compound, space group, method, electron density of states mass [m_e], effective density of conduction states at 300 K [per cm³], distance to the next conduction band [eV], hole mass [m_e], hole density of states mass [m_e], effective density of valence states at 300 K [per cm³]
ZnBaSiO4, P63, DFT (r2SCAN), 0.46, 7.7e+18, 1.54, 8.8, 12, 1e+21
CaNaB5O9, P21/c, DFT (r2SCAN), 0.67, 1.4e+19, 0.46, 9.6, 9.5, 7.4e+20